We ran r²SCAN on a neutral N vacancy in HfTaCN (R3m) (28-atom cell, from the pure elements) and found that its formation energy is 2.75 eV. We ran r2SCAN+D4 on a neutral Ga vacancy in a sheet of InGaS2 (36-atom cell) (remark: doubtful: the moment doesn't fit the electron count, so bands are partly filled on this k-mesh) and found that its net spin moment of the cell is 0.559 μB and its largest spin moment on one atom is 0.031 μB. We ran PBE on the (100) surface of ScAg2 (I4/mmm) (7.1 Å film) and found that its work function is 3.60 eV. We ran PBEsol on nickel germanide (11-20) (R-3m) (8.4 Å thick layer) and found that its mean distance to the nearest neighbour is 2.392 Å, its distance between the film's outermost nuclei is 7.139 Å and its shortest distance between two atoms is 2.272 Å. We ran r²SCAN on FeB-type titanium monosilicide (001) (Pnma) (9.9 Å thick layer) and found that its surface energy is 2.57 J/m2. We ran PBE on Al<sub>Si</sub> in silicon carbide (R3m) (-1% biaxial strain in the (111) plane, 1/16 doping) (remark: doubtful) and found that its substitution energy is 1.64 eV. We ran RPBE on the (11-20) surface of Fe2TeSe (R-3m) (7.3 Å film) (remark: doubtful: it includes the strain energy of another functional's geometry) and found that its surface energy is 0.16 J/m2. We ran PBEsol on TiNbRu<sub>4</sub>Al<sub>2</sub> (R-3m) and found that its bulk modulus is 238 GPa. When Fe substituting for Co in MoCoNiSi3 (R3m) (14.3% Fe) is calculated with PBE (remark: doubtful: the average over energy may be far from the value at the Fermi level itself, and can even change the other way), the density of states within about 0.4 eV of the Fermi level is 0.518 states/eV per atom. When potassium fluoride (001) (Fm-3m) (10.8 Å thick layer) is calculated with PBE, the calculated band gap is 5.15 eV. As measured, bulk KF (NaCl structure, Fm-3m) has a band gap of 11.0 eV (approximate value). When the (001) surface of tetragonal WSi2 (I4/mmm) (3.9 Å film) is calculated with PBEsol (remark: doubtful: it includes the strain energy of another functional's geometry), the surface energy is 2.67 J/m2. When w-indium(III) nitride (11-20) (7.2 Å thick layer) is calculated with PET-OMAD-S (machine-learned potential), the surface energy is 1.41 J/m2.